Within harmonic transition-state theory on optB88-vdW//rev-vdW-DF2, the reaction Hdmpd* → dmpd* + H* on Ru(10-11) (Hdmpd: 2,4-dimethyl-1,3-pentadiene, dmpd: 2,4-dimethylpentadienyl) (remark: the same calculation in rev-vdW-DF2 missed its lab check on barriers) is found to have a log10 of the forward rate constant in s⁻¹ at 200 °C of 8.9, a log10 of the forward rate constant in s⁻¹ at 300 °C of 9.6, a log10 of the forward rate constant in s⁻¹ at 400 °C of 10.1, a common logarithm of the rate constant of the back reaction in s⁻¹ per site, at 300 °C and unit coverages of 4.9 and a log10 of the reactive sticking coefficient at 300 °C of 0.0.

A B dopant on a Mg site (B_{Mg}) in periclase (magnesium oxide) was studied in r²SCAN with HSE06 band edges (remark: such peaks were too low in GaN; this method missed its lab check on levels), where its PL peak position for radiative hole capture by the 0 charge state equals 3.58 eV.

a substrate-free Hf0.5Zr0.5O2 film 3 cation layers thick, cut parallel to the (111) plane of the monoclinic P21/c crystal (Hf and Zr in alternate planes, bare) was studied in r²SCAN+rVV10 (remark: not checked against measurements), where its mean bond length of surface oxygen with 2 cation neighbours equals 2.00 angstrom, its average Bader charge of surface O_2c equals -1.26 e, its mean bond length of surface oxygen with 3 cation neighbours equals 2.15 angstrom, its average Bader charge of surface O_3c equals -1.33 e, its mean bond length of surface oxygen with 4 cation neighbours equals 2.21 angstrom and its average Bader charge of surface O_4c equals -1.35 e.

Within r2SCAN, Ge on Si's site in NbSi2 [P6222] is found to have a relaxation volume in a 243-site supercell of 2.4 Å3, a nearest defect atom–Si distance of 2.60 angstrom and a QTAIM charge of the Ge defect atom of -0.50 e.